{"compound": "reaction Ru(dmbd)(CO)3* → Ru(CH3C(CH)C(CH2)CH3)(CO)3* + H* on Ru(10-15) precovered with 11.8 H per nm²", "system": "1.69 nm² cell, dmbd: 2,3-dimethylbutadiene", "method": "RPBE//rev-vdW-DF2", "remark": "the clean surface was searched harder than the layer; it binds differently on the clean surface", "energy of the transition state less that on the clean surface, both relative to the gas [eV]": 2.77}
{"compound": "the reaction RhH(CO)4* → Rh(CO)4* + H* on Rh(111) precovered with 7.9 O per nm²", "system": "1.01 nm² cell", "method": "rev-vdW-DF2", "remark": "this method missed its lab check on clean surfaces' barriers; the layer rearranges into a higher form than its reference, and a lower one may exist; the search may have missed a lower arrangement of the layer; the saddle is mainly another motion than the bond's breaking; it binds differently on the clean surface; the clean surface's value is doubtful", "energy of the transition state less that on the clean surface, both relative to the gas [eV]": 2.14}
{"compound": "SiH(CH3)3(a) → SiH(CH3)2(a) + CH3(a) on fluorine-precovered iridium (111) at 11.6 F nm⁻²", "system": "lateral cell area: 1.03 nm²", "method": "RPBE//rev-vdW-DF2", "remark": "only an estimate, as no saddle converged; the clean surface's value is doubtful; it binds differently on the clean surface", "energy of the transition state less that on the clean surface, both relative to the gas [eV]": -1.28}